BP(110)/Cu₃NbSe₄(110) interface
functional: r²SCAN+rVV10
work of separation: 0.93 J/m²
shortest distance across: 2.11 Å
interface dipole: 1.04 eV

Cr(110)/BaAgSb(112̄0) interface
functional: r²SCAN+rVV10 with HSE06 band edges
remark: this method failed a lab check: a barrier's change between two metals on one substrate
electron barrier: 0.21 eV
hole barrier: 0.15 eV

LaZn on InAlP₂(001)
functional: r²SCAN
interface energy: -1.91 J/m²

Mg in place of Ga at the interface of InAs on GaSb(001), 1.33×10¹⁴ per cm²
functional: r²SCAN
energy relative to the main interface site (in place of Ga, in the interior of GaSb): 0.05 eV
energy relative to the main interface site (in place of Ga, in the eighth atomic layer of GaSb): 0.05 eV
energy relative to the main interface site (in place of Ga, in the fourth atomic layer of GaSb): 0.05 eV
energy relative to the main interface site (in place of Ga, in the second atomic layer of GaSb): 0.00 eV